Simulation summary

ReSTe(001) surface (F-43m, #216), 5.1 Å film by SCAN → work function 4.87 eV
iron digermanide(101) surface (I4/mcm, #140), 7.5 Å film by PBEsol (remark: not the ground state) → work function 4.50 eV
PdBi2(100) surface (I4/mmm, #139), 5.0 Å film by RPBE → work function 3.94 eV
θ-CuAl2(100) surface, 8.9 Å film by PW91 → work function 4.22 eV
CuBa2O3, slab model of the (001) surface, about 13 Å thick (on the ordered crystal's own axes) by PBEsol → work function 1.70 eV
Zr2CN(10-10) surface (P-3m1, #164), 11.2 Å film by PBE → work function 3.05 eV
germanium monoarsenide, Al substituting for Ge (Al_{Ge}) (site 3 of 3) in a sheet, 5.56% Al by LDA → work function 5.59 eV
ordered Hf0.5Zr0.5Si, slab model of the (001) surface, about 12 Å thick (on the ordered crystal's own axes), with Ti for the outermost Zr by r²SCAN → work function 3.39 eV